| formula | symmetry | system | method | remark | result |
|---|---|---|---|---|---|
| La$_3$BN$_3$ | P4/mmm | (210) facet | DFT-PBEsol | - | surface energy γ 0.95 J/m^2 |
| Sc$_7$Ti$_3$B$_{12}$N$_3$Cl | P3m1 | - | DFT-r2SCAN | - | volumetric mass density 4.11 g cm⁻³; energy relative to competing phases 43 meV atom⁻¹; atomization energy per atom 6.38 eV/atom; N(E$_F$) 0.26 per eV per atom |
| Cu2PdMoTe4 | P-42m | - | DFT-r2SCAN | - | bulk elastic modulus 39 GPa |
| Zn2Ti3O8 | P-1 | (001) surface | DFT-r2SCAN | - | surface energy γ 0.93 J/m^2 |
| Ni$_2$SnO$_4$ | Fd$\bar{3}$m | - | r2SCAN+U+rVV10 | - | max. atomic moment 1.70 μ_B; saturation magnetisation μ_0M_s 0.00 T; magnetic energy difference ΔE = E$_{other}$ − E$_{FM}$ (lowest-energy other order) -5 meV per magnetic atom |
| LiNd$_3$CuHf(SO$_4$)$_4$(TeO$_3$)$_4$ | P1 | - | r2SCAN+U | 4f moments left out; the magnetic order is undecided | max. atomic moment 0.73 μ_B |
| K$_4$ZnAs$_2$ | R$\bar{3}$m | - | r2SCAN+rVV10 | - | net magnetization 0.00 μ_B/atom |
| Pt$_2$AlGe | P2$_1$/c | (100) facet | DFT-PBEsol | - | surface energy γ 1.26 J/m^2 |
| La$_2$CoVO$_6$ | P2$_1$/c | (010) facet, on: anion | DFT-r2SCAN | - | energy of adsorption E$_{ad}$ of H bound to an anion -0.54 eV |
| Y3AlThGe3O14 | R-3m | - | DFT-r2SCAN | - | bulk elastic modulus 211 GPa |
| Li$_3$CaYSiN$_4$ | C2/m | (221) facet | DFT-r2SCAN | - | surface energy γ 0.85 J/m^2 |
| Ba$_2$LaCu$_2$Si$_2$ | R$\bar{3}$m | (0001) facet | r2SCAN+rVV10 | - | WF 3.05 eV |
| CaPt$_2$In$_7$ | I4/mmm | - | DFT-r2SCAN | - | formation enthalpy -0.54 eV/atom |
| Sc$_4$Nb$_4$PbC$_6$ | P2/m | - | DFT-r2SCAN | - | net magnetization 0.00 μ_B/atom |
| Cu2Ti3O8 | C2/m | - | r2SCAN+U+rVV10 | - | formation enthalpy -2.45 eV/atom |
| Sc11Te16 | P2/m | - | r2SCAN+rVV10 | - | net magnetization 0.00 μ_B/atom |
| Zr5Bi3 | P63/mcm | (0001) surface | DFT-r2SCAN | - | E$_{ad}$ (intact CH$_4$, r2SCAN) -0.20 eV |
| COS | R3m | (01-12) surface | r2SCAN+rVV10 | - | surface energy γ 0.16 J/m^2 |
| MgNi2O3 | R3m | - | r2SCAN+U | - | max. atomic moment 1.67 μ_B; saturation magnetisation μ_0M_s 0.00 T; magnetic energy difference ΔE = E$_{other}$ − E$_{FM}$ (lowest-energy other order) -69 meV per magnetic atom |
| LiMgGaO3 | Cmc21 | - | DD-r2SCANH with spin-orbit coupling | - | calculated band gap 6.40 eV |
| Ca3TaSi2B3O14 | P321 | - | DFT-r2SCAN | - | shear modulus 84 GPa; Young's modulus 211 GPa |
| ScMoGe | P4/nmm | - | DFT-r2SCAN | - | volume 17.7 Å^3/atom |
| Rb$_{16}$K$_{16}$NaO$_8$Cl$_{15}$ | P2 | (010) facet | r2SCAN+rVV10 | - | surface energy γ 0.10 J/m^2 |
| Sc37Si30S7 | Immm | - | DFT-r2SCAN | - | net magnetization 0.00 μ_B/atom |